First-principles data

binary-encounter-Bethe (BEB) theory on Hartree-Fock orbitals with an ωB97M-V threshold gives gaseous MnCp(CO)(PH3) (name: carbonyl(cyclopentadienyl)(phosphine)manganese) (remark: not checked against measurements; a ground state's spin is unsure) an electron-impact ionization rate constant (Maxwellian EEDF, T_e = 2 eV) of 1.4e-15 m³/s, an electron-impact ionization rate constant (Maxwellian EEDF, T_e = 3 eV) of 6.8e-15 m³/s, an electron-impact ionization rate constant (Maxwellian EEDF, T_e = 5 eV) of 3.3e-14 m³/s and an electron-impact ionization rate constant (Maxwellian EEDF, T_e = 10 eV) of 1.5e-13 m³/s.